DFT results

crystal; system; method; remark; ¹⁷O C_Q [MHz]
InGaZnO4 in a low-density amorphous state at 5.24 g/cm³; "O atom (bonded to 1 In and 2 Ga; 2.54 Å from the defect) at an O vacancy (charge +2; the missing O was bonded to 2 Ga and 1 Zn; nearest metals Zn at 2.8 Å, Ga at 3.0 Å, Ga at 3.1 Å, Ga at 3.1 Å and Zn at 3.1 Å)"; LAK on r2SCAN geometries; "such values missed their lab check; a learned potential made the glass; includes a lasting rearrangement of the glass"; 3.87